First-principles data

Task: estimate the r²SCAN result for RbLu(SO4)2 (P2/c) (600 K).
Answer: four phonon percent of heat carrying phonons scattering 16 and tunnelling percent of conductivity 32

Task: estimate the r²SCAN result for Rb2LiCoH6 (P-3m1) (300 K).
Answer: four phonon percent of heat carrying phonons scattering 7 and tunnelling percent of conductivity 3